First-principles data

* Rb₂HgSnTe₄ (I4̄2m, no. 121), temperature: 300 K: r2SCAN+rVV10 cubic forces at classical thermal displacements percent of harmonic 24, four phonon percent of heat carrying phonons scattering 12, tunnelling percent of conductivity 11
* GaMoF₆ (R3̄, no. 148), temperature: 600 K: r2SCAN+U cubic forces at classical thermal displacements percent of harmonic 26, four phonon percent of heat carrying phonons scattering 17, tunnelling percent of conductivity 11